DFT results

According to revTPSS, Ba2TiRuO6 (C2/m) (remark: doubtful: it includes the strain energy of another functional's geometry) has an enthalpy of formation of -2.30 eV per atom.
At the LAK level, TiVGe2 (R-3m) shows an enthalpy of formation of -0.11 eV per atom.
At the PET-MAD-S 1.6 (machine-learned potential) level, Zn2GeSe3 (P3m1) (remark: doubtful: it includes the strain energy of another functional's geometry) shows an enthalpy of formation of -0.53 eV per atom.
According to DFT-PBEsol, LaNi3B2 (P6/mmm) has an enthalpy of formation of -0.37 eV per atom.
At the rSCAN level, In2GaSb2As (P3m1) (remark: doubtful: it includes the strain energy of another functional's geometry) shows an enthalpy of formation of -0.23 eV per atom.
At the DFT-PBE level, α-cristobalite SiO2 (P41212) (remark: doubtful: it includes the strain energy of another functional's geometry) shows an enthalpy of formation of -2.73 eV per atom. Experimentally, it has a formation enthalpy of -909.5 kJ/mol (α-cristobalite, 298 K).
According to WC, TiSn3Te8 (R-3m) (remark: doubtful: it includes the strain energy of another functional's geometry) has an enthalpy of formation of -0.22 eV per atom.
According to MACE-MPA-0 (machine-learned potential), MgZnO2 (Cm) (Cm order with 44% unlike pairs) has an enthalpy of formation of -2.17 eV per atom.
At the DFT-r2SCAN level, epsilon-NbN shows an enthalpy of formation of -1.14 eV per atom. In the lab, NbN (ε, hexagonal, P63/mmc) shows a formation enthalpy of -236.6 kJ/mol, or -1.226 eV/atom.
According to WC, Na2O (Pn-3m) has an enthalpy of formation of -1.07 eV per atom. In experiments on Na2O (Fm-3m), the formation enthalpy is -414.22 kJ/mol (298.15 K).
According to PET-OMat-S (machine-learned potential), Hf2TaNbC4 (C2/m) has an enthalpy of formation of -0.83 eV per atom.
At the DFT-PBEsol level, ferroelectric orthorhombic HfO2 shows an enthalpy of formation of -3.67 eV per atom. When HfO2 (phase not stated) is measured, the formation enthalpy is -1145 kJ/mol (298 K).
According to MACE-MPA-0 (machine-learned potential), Ge2ZrTiO6 (R3m) has an enthalpy of formation of -2.44 eV per atom.
At the DFT-r2SCAN level, CSiO4 (F-43m) (remark: doubtful: it includes the strain energy of another functional's geometry) shows an enthalpy of formation of -1.72 eV per atom.
At the DFT-r2SCAN level, Sn3SiGe4 (P3m1) (remark: doubtful: it includes the strain energy of another functional's geometry) shows an enthalpy of formation of 0.09 eV per atom.
According to DFT-PBE, MgRuAs2 (R3m) has an enthalpy of formation of 0.06 eV per atom.
At the r2SCAN+D3(BJ) level, Ca2N (R-3m) shows an enthalpy of formation of -0.95 eV per atom.
According to DFT-PBE, Ga3Te4 (Fd-3m) has an enthalpy of formation of -0.19 eV per atom.
According to DFT-PBE, Sr2PbSnO6 (P4/mmm) (remark: doubtful: it includes the strain energy of another functional's geometry) has an enthalpy of formation of -1.86 eV per atom.
According to DFT-PBE, CaFeSi (P63/mmc) has an enthalpy of formation of -0.13 eV per atom.
At the MACE-MPA-0 (machine-learned potential) level, Ni2Ga (Cmmm) shows an enthalpy of formation of -0.14 eV per atom.
According to DFT-PBE, BaPbHf2O6 (Pmm2) has an enthalpy of formation of -2.99 eV per atom.
At the PET-OMat-S (machine-learned potential) level, Hg2BeTe3 (Imm2) shows an enthalpy of formation of -0.20 eV per atom.
According to DFT-PBE, BAlAs2 (P3m1) has an enthalpy of formation of 0.00 eV per atom.
At the MACE-MPA-0 (machine-learned potential) level, Cu2AlGaO4 (P-31m) shows an enthalpy of formation of -1.83 eV per atom.
At the DFT-PBE level, NaKNb2O6 (R3) (remark: doubtful: it includes the strain energy of another functional's geometry) shows an enthalpy of formation of -2.41 eV per atom.
At the DFT (LDA) level, ordered MgS0.5Se0.5 (Ima2) shows an enthalpy of formation of -1.39 eV per atom.
According to DFT (LDA), Co4B3 (C2/c) (remark: doubtful: it includes the strain energy of another functional's geometry) has an enthalpy of formation of -0.36 eV per atom.
At the PET-OMAD-S+D3(BJ) (machine-learned potential) level, Ga3As2Sb (I-4m2) shows an enthalpy of formation of -0.18 eV per atom.
According to DFT-PBEsol, rhodplumsite (Rh3Pb2S2) has an enthalpy of formation of -0.41 eV per atom.
According to rev-vdW-DF2, TiNbCN (R3m) has an enthalpy of formation of -1.17 eV per atom.
At the optB88-vdW level, SnGe2Te3 (P1) (P1 ordering, 56% unlike pairs) shows an enthalpy of formation of -0.19 eV per atom.